| compound | space group | method | remark | volume [A^3/atom] |
|---|---|---|---|---|
| Na5Li3 | Im-3m | r²SCAN | - | 32 |
| Cd4Hg2S3Te3 | No. 8 | PET-OMAD-S (machine-learned potential) | - | 29 |
| Mg4Zn3NiO8 | No. 156 | rigid-ion Morse (force field) | - | 12 |
| Cu2TeSe3 | Cc | PET-OMat-S (machine-learned potential) | - | 24 |
| Ti6Bi2P | P-62m | GGA-PBEsol | - | 18 |
| AgCdHgAlTe4 | No. 82 | HSE | - | 33 |
| LiMnZrS4 | No. 74 | GGA-PBEsol | - | 19 |
| Ti2RhPtCuAgAl2 | No. 82 | r²SCAN | - | 15 |
| Al5GaP5As | No. 1 | PET-OMAD-S (machine-learned potential) | - | 21 |
| SrNi2P2 | I4/mmm | GGA-PBEsol | - | 16 |
| Zr3Co2Cu3 | No. 189 | EAM (force field) | doubtful: it relaxed to a cell whose proportions differ from the given one's by over 8% | 15 |
| Mg2La4HgSn | No. 47 | r²SCAN | - | 31 |
| Cs4Ag2PAs | Amm2 | GGA-PBEsol | - | 34 |
| Ti3Ir3Si2Ge | P-6 | GGA-PBEsol | - | 14 |
| Tl2HfBr2I4 | C2/m | r²SCAN | - | 38 |
| SrCaAuAsO6 | No. 8 | r²SCAN | - | 13 |